First-principles data

formula	symmetry	method	result
Er₂CCl₂	P3̄m1	r2SCAN+D3(BJ)	net magnetization 1.20 μ_B/atom
TaGe2	P6222	r2SCAN	density of electronic states g(E) within roughly 0.2 eV on either side of the Fermi level 0.342 states/eV per atom; G_H 117.6 GPa; modulus of elasticity (Hill average) 284.8 GPa; elastic constant C11 297.7 GPa; elastic constant C12 78.14 GPa; elastic constant C13 79.80 GPa
RbK₂Cu₃As₂	R3̄m	r2SCAN	bulk modulus 27 GPa
YAlSi₂	P3̄m1	PET-OMat-S (machine-learned potential)	enthalpy of formation -0.45 eV atom⁻¹